Simulation summary

Within PET-OMAD-S+D3(BJ) (machine-learned potential), Al4InScN6 (Cm, #8) is found to have a v_t (polycrystal) of 4.402 km/s and a θ_D from elastic constants of 647.8 K.
ordered Sr1.5Ca0.5ZnN2 (Amm2, #38) was studied in PBEsol, where its v_t (polycrystal) equals 2.925 km/s and its θ_D from elastic constants equals 370.4 K.
Within PET-OMAD-S (machine-learned potential), ordered Hf2.5Ti0.5MoN2 (C2, #5) is found to have a v_t (polycrystal) of 2.812 km/s and a θ_D from elastic constants of 388.1 K.
CsGeBrCl2 (Cm, #8) was studied in PET-OMat-S (machine-learned potential), where its v_t (polycrystal) equals 1.245 km/s and its θ_D from elastic constants equals 125.0 K.